Q: What does transition-state theory on rev-vdW-DF2//r²SCAN+rVV10 give for the reaction [C7H17NO2Si]H* + Hf(NMe2)4 → [C7H17NO2Si]Hf(NMe2)3* + HNMe2 (Hf(NMe2)4 = tetrakis(dimethylamido)hafnium) at a full inhibitor layer of (3-aminopropyl)triethoxysilane (bound by APTES + H* → SiC7H18NO2* + C2H6O; 1.4 per nm²) on amorphous SiO2 with 4.1×10¹⁴ OH/cm² (1.45 nm² cell, gas at 10 Pa) (remark: not checked against measurements; a higher saddle may lie on the way; one patch of a glass that a learned potential made; the slab has a lower form; with estimated vibrations)?
A: The log10 of the rate constant from the adsorbed state in s⁻¹ at 250 °C is 9.8.